Simulation summary

Sn3AuNa2 [P6_3/mmc, #194] / DFT-r2SCAN / volume-normalized absorption cross section of a small nanosphere in water (400–700 nm): 9.4 μm²/μm³ / volume-normalized absorption cross section of a small nanosphere in water (700–1350 nm): 2.6 μm²/μm³
AlRh4La2Si3 [P-4m2, #115] / DFT-r2SCAN / volume-normalized absorption cross section of a small nanosphere in water (400–700 nm): 19 μm²/μm³ / volume-normalized absorption cross section of a small nanosphere in water (700–1350 nm): 6.1 μm²/μm³
Mg4Sr3 [I4/mmm, #139] / DFT-r2SCAN / volume-normalized absorption cross section of a small nanosphere in water (400–700 nm): 29 μm²/μm³ / volume-normalized absorption cross section of a small nanosphere in water (700–1350 nm): 5.4 μm²/μm³
SnZn3Mg2 [P6_3/mmc, #194] / DFT-r2SCAN / volume-normalized absorption cross section of a small nanosphere in water (400–700 nm): 7.9 μm²/μm³ / volume-normalized absorption cross section of a small nanosphere in water (700–1350 nm): 3.1 μm²/μm³
Al4CuPtCa2 [Amm2, #38] / DFT-r2SCAN / volume-normalized absorption cross section of a small nanosphere in water (400–700 nm): 18 μm²/μm³ / volume-normalized absorption cross section of a small nanosphere in water (700–1350 nm): 6.8 μm²/μm³
Y3Ni2Si4 [C2/m] / DFT-r2SCAN / volume-normalized absorption cross section of a small nanosphere in water (400–700 nm): 18 μm²/μm³ / volume-normalized absorption cross section of a small nanosphere in water (700–1350 nm): 7.1 μm²/μm³
GaZnAg6Sr2 [C2/m, #12] / DFT-r2SCAN / volume-normalized absorption cross section of a small nanosphere in water (400–700 nm): 31 μm²/μm³ / volume-normalized absorption cross section of a small nanosphere in water (700–1350 nm): 4.3 μm²/μm³
Ru5Zr2B2P [P4/mbm, #127] / DFT-r2SCAN / volume-normalized absorption cross section of a small nanosphere in water (400–700 nm): 7.5 μm²/μm³ / volume-normalized absorption cross section of a small nanosphere in water (700–1350 nm): 2.9 μm²/μm³
TiCu2Te3 [C2/m, #12] / DFT-r2SCAN / volume-normalized absorption cross section of a small nanosphere in water (400–700 nm): 14 μm²/μm³ / volume-normalized absorption cross section of a small nanosphere in water (700–1350 nm): 3.8 μm²/μm³
Ga9InY2 [P4/mmm, #123] / DFT-r2SCAN / volume-normalized absorption cross section of a small nanosphere in water (400–700 nm): 7.1 μm²/μm³ / volume-normalized absorption cross section of a small nanosphere in water (700–1350 nm): 1.7 μm²/μm³
PtIr3Ba2Sb4 [P-4m2, #115] / DFT-r2SCAN / volume-normalized absorption cross section of a small nanosphere in water (400–700 nm): 25 μm²/μm³ / volume-normalized absorption cross section of a small nanosphere in water (700–1350 nm): 7.4 μm²/μm³
Sr3Ca12Zn [P4/mmm] / DFT-r2SCAN / volume-normalized absorption cross section of a small nanosphere in water (400–700 nm): 71 μm²/μm³ / volume-normalized absorption cross section of a small nanosphere in water (700–1350 nm): 6.2 μm²/μm³
La3RuAl3Ge2 [P-62m] / DFT-r2SCAN / volume-normalized absorption cross section of a small nanosphere in water (400–700 nm): 9.3 μm²/μm³ / volume-normalized absorption cross section of a small nanosphere in water (700–1350 nm): 3.6 μm²/μm³
Rh5Nb2Si [Pbam, #55] / DFT-r2SCAN / volume-normalized absorption cross section of a small nanosphere in water (400–700 nm): 6.6 μm²/μm³ / volume-normalized absorption cross section of a small nanosphere in water (700–1350 nm): 3.1 μm²/μm³
SnInRh2 [P4/mmm, #123] / DFT-r2SCAN / volume-normalized absorption cross section of a small nanosphere in water (400–700 nm): 18 μm²/μm³ / volume-normalized absorption cross section of a small nanosphere in water (700–1350 nm): 7.5 μm²/μm³
Al3Pd2FeTi3 [P-62m, #189] / DFT-r2SCAN / volume-normalized absorption cross section of a small nanosphere in water (400–700 nm): 12 μm²/μm³ / volume-normalized absorption cross section of a small nanosphere in water (700–1350 nm): 4.4 μm²/μm³
BaMnAgAs2 [I-4m2] / DFT-r2SCAN / volume-normalized absorption cross section of a small nanosphere in water (400–700 nm): 11 μm²/μm³ / volume-normalized absorption cross section of a small nanosphere in water (700–1350 nm): 10 μm²/μm³
BiRh3La [Imma, #74] / DFT-r2SCAN / volume-normalized absorption cross section of a small nanosphere in water (400–700 nm): 16 μm²/μm³ / volume-normalized absorption cross section of a small nanosphere in water (700–1350 nm): 4.6 μm²/μm³
ScZrPd2Sn2 [R3m] / DFT-r2SCAN / volume-normalized absorption cross section of a small nanosphere in water (400–700 nm): 9.5 μm²/μm³ / volume-normalized absorption cross section of a small nanosphere in water (700–1350 nm): 4.0 μm²/μm³
Ti6Si2P [P-62m] / DFT-r2SCAN / volume-normalized absorption cross section of a small nanosphere in water (400–700 nm): 15 μm²/μm³ / volume-normalized absorption cross section of a small nanosphere in water (700–1350 nm): 3.8 μm²/μm³
AlAuCu2S4 [I-42m, #121] / DFT-r2SCAN / volume-normalized absorption cross section of a small nanosphere in water (400–700 nm): 7.5 μm²/μm³ / volume-normalized absorption cross section of a small nanosphere in water (700–1350 nm): 33 μm²/μm³
Y6Mg2C [C2/m] / DFT-r2SCAN / volume-normalized absorption cross section of a small nanosphere in water (400–700 nm): 22 μm²/μm³ / volume-normalized absorption cross section of a small nanosphere in water (700–1350 nm): 6.7 μm²/μm³
ZrNiZn5 [P4/mmm] / DFT-r2SCAN / volume-normalized absorption cross section of a small nanosphere in water (400–700 nm): 18 μm²/μm³ / volume-normalized absorption cross section of a small nanosphere in water (700–1350 nm): 7.4 μm²/μm³
Ta3TiGe2C2 [P3m1, #156] / DFT-r2SCAN / volume-normalized absorption cross section of a small nanosphere in water (400–700 nm): 14 μm²/μm³ / volume-normalized absorption cross section of a small nanosphere in water (700–1350 nm): 5.1 μm²/μm³
Rh4Ge3Sb [Pm, #6] / DFT-r2SCAN / volume-normalized absorption cross section of a small nanosphere in water (400–700 nm): 11 μm²/μm³ / volume-normalized absorption cross section of a small nanosphere in water (700–1350 nm): 3.7 μm²/μm³
Al3CuNb12 [Pmmm, #47] / DFT-r2SCAN / volume-normalized absorption cross section of a small nanosphere in water (400–700 nm): 12 μm²/μm³ / volume-normalized absorption cross section of a small nanosphere in water (700–1350 nm): 4.0 μm²/μm³
PrTl3 [Pm-3m] / DFT-r2SCAN / volume-normalized absorption cross section of a small nanosphere in water (400–700 nm): 16 μm²/μm³ / volume-normalized absorption cross section of a small nanosphere in water (700–1350 nm): 3.4 μm²/μm³
ZnPtIr2Mg2Y3 [Amm2, #38] / DFT-r2SCAN / volume-normalized absorption cross section of a small nanosphere in water (400–700 nm): 16 μm²/μm³ / volume-normalized absorption cross section of a small nanosphere in water (700–1350 nm): 4.4 μm²/μm³
CrHfSi [P-62m, #189] / DFT-r2SCAN / volume-normalized absorption cross section of a small nanosphere in water (400–700 nm): 13 μm²/μm³ / volume-normalized absorption cross section of a small nanosphere in water (700–1350 nm): 4.5 μm²/μm³
NbTi2C [R-3m, #166] / DFT-r2SCAN / volume-normalized absorption cross section of a small nanosphere in water (400–700 nm): 13 μm²/μm³ / volume-normalized absorption cross section of a small nanosphere in water (700–1350 nm): 5.6 μm²/μm³
Zn5Ir6Zr [Cmmm, #65] / DFT-r2SCAN / volume-normalized absorption cross section of a small nanosphere in water (400–700 nm): 14 μm²/μm³ / volume-normalized absorption cross section of a small nanosphere in water (700–1350 nm): 7.5 μm²/μm³
Sn2Rh3Nb [Imma, #74] / DFT-r2SCAN / volume-normalized absorption cross section of a small nanosphere in water (400–700 nm): 11 μm²/μm³ / volume-normalized absorption cross section of a small nanosphere in water (700–1350 nm): 4.6 μm²/μm³